Ta3Nb3Ga2 (Pmm2), on the lattice of Ta3Nb3Pb2 | DFT-PBEsol | average nearest-neighbor distance ⟨dNN⟩: 2.705 Å | Ga-site bond length averaged over the 12 nearest neighbours: 2.967 Å
Sc4AsN3 (Cm), with the lattice vectors of In4AsN3 | DFT-r2SCAN | average nearest-neighbor distance ⟨dNN⟩: 2.133 Å | average first-shell bond length around the Sc site: 2.243 Å
TiTaC2 (R-3m), (0001) biaxial strain, ε∥ = +1%, ε⊥ = 0 | DFT-PBEsol | average nearest-neighbor distance ⟨dNN⟩: 2.196 Å | shortest Ti nearest-neighbour distance: 2.191 Å | maximum distance from Ti to its first-shell neighbors: 2.191 Å
InAlN2 (P3m1), [0001] axis strained by +1%, remaining dimensions unchanged | DFT-PBEsol | average nearest-neighbor distance ⟨dNN⟩: 1.961 Å | shortest In nearest-neighbour distance: 2.102 Å | maximum distance from In to its first-shell neighbors: 2.190 Å
Y2Te2Se, 2D form | DFT-PBEsol | average nearest-neighbor distance ⟨dNN⟩: 2.951 Å | distance between the outermost atomic planes: 6.874 Å | lattice parameter a: 4.199 Å | Y-site bond length averaged over the 6 nearest neighbours: 2.972 Å
Sn2GeSiO8 (Cmm2), (010) biaxial strain, ε∥ = +3%, ε⊥ = 0 | DFT-PBE | average nearest-neighbor distance ⟨dNN⟩: 1.920 Å | shortest Ge nearest-neighbour distance: 1.935 Å | maximum distance from Ge to its first-shell neighbors: 2.072 Å
In3GaTeSe3 (P3m1), +2% uniaxial strain along [0001], other dimensions held | PBE+D3(BJ) | average nearest-neighbor distance ⟨dNN⟩: 2.659 Å | shortest Ga nearest-neighbour distance: 2.630 Å | maximum distance from Ga to its first-shell neighbors: 2.676 Å
ScGa2Sb3Te9, 2D form | DFT-PBEsol | average nearest-neighbor distance ⟨dNN⟩: 2.851 Å | distance between the outermost atomic planes: 6.997 Å | lattice parameter a: 7.163 Å | Sc-site bond length averaged over the 6 nearest neighbours: 2.906 Å
GeZr3O8 (P-4m2), on the lattice of HfZr3O8 | DFT-PBEsol | average nearest-neighbor distance ⟨dNN⟩: 2.032 Å | Ge-site bond length averaged over the 4 nearest neighbours: 1.997 Å
Ga3B3N5As (P3m1), -2.4% biaxial strain in the (0001) plane, other dimensions held | PBE+D3(BJ) | average nearest-neighbor distance ⟨dNN⟩: 1.745 Å | shortest As nearest-neighbour distance: 2.441 Å | maximum distance from As to its first-shell neighbors: 2.441 Å
TiPtS4 (P2/m), with the lattice vectors of TiPtSe4 | PBE+D3(BJ) | average nearest-neighbor distance ⟨dNN⟩: 2.433 Å | S-site bond length averaged over the 3 nearest neighbours: 2.450 Å
MgCdZn2O4 (Amm2), +2.4% biaxial strain in the (001) plane, other dimensions held | DFT-PBE | average nearest-neighbor distance ⟨dNN⟩: 2.044 Å | shortest O nearest-neighbour distance: 2.013 Å | maximum distance from O to its first-shell neighbors: 2.280 Å
InAlSb2 (P-4m2), +4.5% shear, axes [001] and [110] | DFT (LDA) | average nearest-neighbor distance ⟨dNN⟩: 2.683 Å | shortest In nearest-neighbour distance: 2.769 Å | maximum distance from In to its first-shell neighbors: 2.795 Å
YGaAlN3 (P3m1), on the lattice of YScAlN3 | DFT-PBE | average nearest-neighbor distance ⟨dNN⟩: 2.216 Å | Ga-site bond length averaged over the 6 nearest neighbours: 2.236 Å
AgCu2Al3 (Fmm2), (001) biaxial strain, ε∥ = +1.6%, ε⊥ = 0 | DFT-r2SCAN | average nearest-neighbor distance ⟨dNN⟩: 2.531 Å | shortest Cu nearest-neighbour distance: 2.401 Å | maximum distance from Cu to its first-shell neighbors: 2.760 Å
epsilon-Ag3Sn (Pmmn), (010) biaxial strain, ε∥ = +2.4%, ε⊥ = 0 | DFT-PBE | average nearest-neighbor distance ⟨dNN⟩: 3.011 Å | shortest Ag nearest-neighbour distance: 3.004 Å | maximum distance from Ag to its first-shell neighbors: 3.147 Å
HfSi3O8 (C2), on the lattice of GeSi3O8 | DFT-PBEsol | average nearest-neighbor distance ⟨dNN⟩: 1.649 Å | Hf-site bond length averaged over the 4 nearest neighbours: 1.937 Å
Li4GeO4 (P-1), (001) biaxial strain, ε∥ = +2%, ε⊥ = 0 | DFT-PBEsol | average nearest-neighbor distance ⟨dNN⟩: 1.861 Å | shortest Ge nearest-neighbour distance: 1.754 Å | maximum distance from Ge to its first-shell neighbors: 1.797 Å
SnS (Fm-3m), with the lattice vectors of SnSe | DFT-PBEsol | average nearest-neighbor distance ⟨dNN⟩: 2.977 Å | S-site bond length averaged over the 6 nearest neighbours: 2.977 Å
MoCo2 (Fd-3m), +2.4% biaxial strain in the (001) plane, other dimensions held | DFT-PBEsol | average nearest-neighbor distance ⟨dNN⟩: 2.470 Å | shortest Co nearest-neighbour distance: 2.342 Å | maximum distance from Co to its first-shell neighbors: 2.369 Å
In2TeSe, 2D form, in-plane uniaxial ε = -1%, ⊥ shortest lattice translation | DFT-PBEsol | average nearest-neighbor distance ⟨dNN⟩: 2.726 Å | distance between the outermost atomic planes: 5.451 Å | shortest Te nearest-neighbour distance: 2.800 Å | maximum distance from Te to its first-shell neighbors: 2.803 Å | resulting in-plane strain in the transverse direction: 0.278 %
WHfS4 (P-6m2), with the lattice vectors of WMoS4 | PBE+D3(BJ) | average nearest-neighbor distance ⟨dNN⟩: 2.435 Å | Hf-site bond length averaged over the 6 nearest neighbours: 2.466 Å
PbSiCSn (R3m), +0.75% shear, axes [1-100] and [0001] | r2SCAN+rVV10 | average nearest-neighbor distance ⟨dNN⟩: 2.229 Å | shortest C nearest-neighbour distance: 1.904 Å | maximum distance from C to its first-shell neighbors: 1.905 Å
MoB2 (P63/mmc), +4.5% biaxial strain in the (11-20) plane, other dimensions held | DFT-PBEsol | average nearest-neighbor distance ⟨dNN⟩: 1.994 Å | shortest Mo nearest-neighbour distance: 2.332 Å | maximum distance from Mo to its first-shell neighbors: 2.418 Å